Calculated properties

Compound	Method	d(Mo–H) in the adsorbate [Å]
MoH2Cp2 adsorbed on Si-terminated Mo3Si(110)	rev-vdW-DF2	1.85